| Formula | Functional | Remark | Result |
|---|---|---|---|
| amorphous Ga72Si28 oxide | r²SCAN+rVV10 | a learned potential made the glass | mass density (ρ) 4.228 g/cc; Young's modulus E 90.1 GPa; ⟨CN_cation⟩ 4.35; bond length (mean) 1.822 angstrom; formation energy -2.26 eV atom⁻¹ |
| Fe₈₈B₇P₅ metallic glass (at.%) | r2SCAN meta-GGA | a learned potential made the glass | mass density (ρ) 7.390 g/cc; mean coordination number (MCN) 12.4; bond length (mean) 2.545 angstrom; formation energy 0.0525 eV atom⁻¹ |
| a-(Ta₂O₅)₀.₅₇₅(TiO₂)₀.₄₂₅ | r²SCAN+rVV10 | a learned potential made the glass | mass density (ρ) 6.791 g/cc; Young's modulus E 98.9 GPa; ⟨CN_cation⟩ 5.60; bond length (mean) 1.949 angstrom; formation energy -3.09 eV atom⁻¹ |
| a-Ge₁₄As₃₆Sb₂₀Te₃₀ (at.%) | r²SCAN+rVV10 | a learned potential made the glass | mass density (ρ) 5.473 g/cc; Young's modulus E 25.8 GPa; mean coordination number (MCN) 2.89; bond length (mean) 2.657 angstrom; formation energy 0.0808 eV atom⁻¹ |
| a-Ge₂₀As₄₁Te₃₉ (at.%) | r²SCAN+rVV10 | a learned potential made the glass | mass density (ρ) 5.166 g/cc; Young's modulus E 23.4 GPa; mean coordination number (MCN) 2.84; bond length (mean) 2.579 angstrom; formation energy 0.0898 eV atom⁻¹ |
| a-In₂O₃–ZnO–Ga₂O₃ (59 mol% In₂O₃, 29.1 mol% ZnO, 12 mol% Ga₂O₃) | r²SCAN+rVV10 | a learned potential made the glass | mass density (ρ) 6.475 g/cc; Young's modulus E 109 GPa; ⟨CN_cation⟩ 5.22; bond length (mean) 2.105 angstrom; formation energy -1.77 eV atom⁻¹ |
| a-(Ta₂O₅)₀.₇₆(Bi₂O₃)₀.₂₄ | r²SCAN+rVV10 | a learned potential made the glass | mass density (ρ) 7.770 g/cc; Young's modulus E 76.0 GPa; ⟨CN_cation⟩ 5.62; bond length (mean) 2.041 angstrom; formation energy -2.73 eV atom⁻¹ |
| amorphous Sb11Si5Se84 | r²SCAN+rVV10 | a learned potential made the glass | mass density (ρ) 4.374 g/cc; Young's modulus E 13.3 GPa; mean coordination number (MCN) 2.23; bond length (mean) 2.434 angstrom; formation energy -0.0547 eV atom⁻¹ |
| a-(Al₂O₃)₀.₂₈₂(SiO₂)₀.₄₁(MgO)₀.₃₀₈ | r²SCAN+rVV10 | a learned potential made the glass | mass density (ρ) 2.836 g/cc; Young's modulus E 118 GPa; ⟨CN_cation⟩ 4.43; bond length (mean) 1.817 angstrom; formation energy -3.08 eV atom⁻¹ |
| a-Al₀.₇Si₀.₃O₀.₆₆N₀.₆₆ | r²SCAN+rVV10 | a learned potential made the glass | mass density (ρ) 3.038 g/cc; Young's modulus E 191 GPa; ⟨CN_cation⟩ 4.20; bond length (mean) 1.809 angstrom; formation energy -2.13 eV atom⁻¹ |
| a-Sb₁₅Te₈₅ (at.%) | a learned potential | - | mass density (ρ) 6.072 g/cc; number density 28.86 atoms/nm³; average CN 3.05 |
| amorphous Zr64Fe20Ta8W8 | r2SCAN meta-GGA | a learned potential made the glass | mass density (ρ) 8.275 g/cc; mean coordination number (MCN) 12.4; bond length (mean) 3.046 angstrom; formation energy 0.149 eV atom⁻¹ |
| a-Ge₂₁Te₇₀Se₉ (at.%) | r²SCAN+rVV10 | a learned potential made the glass | mass density (ρ) 5.331 g/cc; Young's modulus E 19.4 GPa; mean coordination number (MCN) 2.50; bond length (mean) 2.667 angstrom; formation energy 0.0423 eV atom⁻¹ |
| amorphous Ge18Te69Se13 | r²SCAN+rVV10 | a learned potential made the glass | mass density (ρ) 5.290 g/cc; Young's modulus E 17.9 GPa; mean coordination number (MCN) 2.48; bond length (mean) 2.661 angstrom; formation energy 0.0373 eV atom⁻¹ |
| a-(Ga₂O₃)₀.₂₁₂(SiO₂)₀.₃₆₄(WO₃)₀.₂₄₂(ZnO)₀.₁₈₂ | r²SCAN+rVV10 | a learned potential made the glass | mass density (ρ) 4.342 g/cc; Young's modulus E 56.8 GPa; ⟨CN_cation⟩ 4.32; bond length (mean) 1.809 angstrom; formation energy -2.29 eV atom⁻¹ |
| amorphous Ta52Bi30Ti18 oxide | r²SCAN+rVV10 | a learned potential made the glass | mass density (ρ) 7.518 g/cc; Young's modulus E 66.7 GPa; ⟨CN_cation⟩ 5.66; bond length (mean) 2.075 angstrom; formation energy -2.69 eV atom⁻¹ |
| a-Sb₂₈Te₁₄Se₅₈ (at.%) | r²SCAN+rVV10 | a learned potential made the glass | mass density (ρ) 5.216 g/cc; Young's modulus E 17.9 GPa; bond length (mean) 2.644 angstrom; formation energy -0.0971 eV atom⁻¹ |
| a-(SiO₂)₀.₇₀₁(Al₂O₃)₀.₂₉₉ | r²SCAN+rVV10 | a learned potential made the glass | mass density (ρ) 2.588 g/cc; Young's modulus E 83.7 GPa; ⟨CN_cation⟩ 4.15; bond length (mean) 1.703 angstrom; formation energy -3.02 eV atom⁻¹ |
| amorphous Co77P23 | r2SCAN meta-GGA | a learned potential made the glass | mass density (ρ) 8.002 g/cc; mean coordination number (MCN) 11.8; bond length (mean) 2.465 angstrom; formation energy -0.133 eV atom⁻¹ |
| a-Ga₂₀Ge₂₅As₆Se₄₉ (at.%) | r²SCAN+rVV10 | a learned potential made the glass | mass density (ρ) 4.789 g/cc; Young's modulus E 34.9 GPa; mean coordination number (MCN) 3.16; bond length (mean) 2.471 angstrom; formation energy -0.309 eV atom⁻¹ |
| a-Ge₁₉Te₄₇S₃₄ (at.%) | r²SCAN+rVV10 | a learned potential made the glass | mass density (ρ) 4.407 g/cc; Young's modulus E 18.2 GPa; mean coordination number (MCN) 2.42; bond length (mean) 2.471 angstrom; formation energy -0.0869 eV atom⁻¹ |
| a-W₅₀B₄₀Ni₁₀ | r2SCAN meta-GGA | a learned potential made the glass | mass density (ρ) 14.70 g/cc; mean coordination number (MCN) 11.2; bond length (mean) 2.524 angstrom; formation energy 0.00425 eV atom⁻¹ |
| a-(B₂O₃)₀.₃₃₆(Al₂O₃)₀.₂₂₇(SiO₂)₀.₄₃₈ | r²SCAN+rVV10 | a learned potential made the glass | mass density (ρ) 2.240 g/cc; Young's modulus E 60.1 GPa; ⟨CN_cation⟩ 3.66; bond length (mean) 1.585 angstrom; formation energy -2.82 eV atom⁻¹ |
| amorphous Fe65B35 | r2SCAN meta-GGA | a learned potential made the glass | mass density (ρ) 7.034 g/cc; mean coordination number (MCN) 11.8; bond length (mean) 2.376 angstrom; formation energy -0.0443 eV atom⁻¹ |